{"compound": "Ir₄NiMn₃", "space_group": "Pmmm", "method": "r2SCAN", "states at the Fermi level [per eV per atom]": 0.58}
{"compound": "Ag₃SeF₈", "space_group": "C222", "method": "r2SCAN", "states at the Fermi level [per eV per atom]": 0.50}
{"compound": "η-Zn₃Zr₃O", "method": "r2SCAN", "states at the Fermi level [per eV per atom]": 0.60}
{"compound": "Ga₉Pt₂Sc₃", "space_group": "Immm", "method": "r2SCAN", "states at the Fermi level [per eV per atom]": 0.32}
{"compound": "BaMg2GaGe", "space_group": "I4mm", "method": "r2SCAN", "states at the Fermi level [per eV per atom]": 0.30}
{"compound": "CuHg2GaSe4", "space_group": "I-42m", "method": "r²SCAN+rVV10", "states at the Fermi level [per eV per atom]": 0.003}
{"compound": "Ni₂ScCeGe₂", "space_group": "P3̄m1", "method": "r2SCAN", "states at the Fermi level [per eV per atom]": 0.53}
{"compound": "Cr₄HgCuS₈", "space_group": "F4̄3m", "method": "r2SCAN", "states at the Fermi level [per eV per atom]": 0.38}